- 3C-silicon carbide (#216), pair made of B replacing Si and B replacing Si: DFT-HSE06 binding energy for B_Si× + B_Si× → (B_Si-B_Si)× (energy cost of separating the pair) 0.90 eV, binding energy for B_Si′ + B_Si× → (B_Si-B_Si)′ (energy cost of separating the pair) 0.25 eV, binding energy for B_Si′ + B_Si′ → (B_Si-B_Si)′′ (energy cost of separating the pair) -0.54 eV
- monoclinic ZrO2 (P21/c), Ge on Zr's site next to Ta on Zr's site: PBE0 (remark: some electrons of Ge_Zr–Ta_Zr(-2) may be the host's own) binding energy for Ge_Zr′′ + Ta_Zr× → (Ge_Zr-Ta_Zr)′′ (energy cost of separating the pair) 0.12 eV
- quartz (silica) (#154), pair made of S replacing O and a Li interstitial defect: DFT-HSE06 (remark: the host may rearrange around S_O–Li_i(-1); the host may rearrange around Li_i(-1)) binding energy for S_O× + Liᵢ′ → (S_O-Liᵢ)′ (energy cost of separating the pair) 0.73 eV
- ordered Hf₀.₅Zr₀.₅O₂ (#7), pair made of Ga replacing Hf and Sc replacing Hf, ordered alloy: DFT-r2SCAN (remark: the host may rearrange around Ga_Hf–Sc_Hf(+1); a lower state of Ga_Hf–Sc_Hf(+1) may be missing; the host may rearrange around Ga_Hf(+1)) binding energy for Ga_Hf• + Sc_Hf× → (Ga_Hf-Sc_Hf)• (energy cost of separating the pair) 0.64 eV
- monoclinic hafnium oxide, pair made of Lu replacing Hf and a Li interstitial defect: PBE0 binding energy for Lu_Hf× + Liᵢ• → (Lu_Hf-Liᵢ)• (energy cost of separating the pair) 0.07 eV, binding energy for Lu_Hf′ + Liᵢ• → (Lu_Hf-Liᵢ)× (energy cost of separating the pair) 0.29 eV
- sapphire (alumina), pair made of La replacing Al and a Cu interstitial defect: DFT-HSE06 (remark: the host may rearrange around La_Al–Cu_i(-1); the host may rearrange around Cu_i(-1)) binding energy for n-type limit, EF = Ec (energy cost of separating the pair) 0.75 eV
- monoclinic gallium oxide, pair made of F replacing O and Ti replacing Ga: PBE0 binding energy for F_O• + Ti_Ga• → (F_O-Ti_Ga)•• (energy cost of separating the pair) -0.61 eV, binding energy for F_O• + Ti_Ga× → (F_O-Ti_Ga)• (energy cost of separating the pair) 0.05 eV
- α-gallium nitride, pair made of Mg replacing Ga and a H interstitial defect: DFT-r2SCAN binding energy for Mg_Ga′ + Hᵢ• → (Mg_Ga-Hᵢ)× (energy cost of separating the pair) 1.02 eV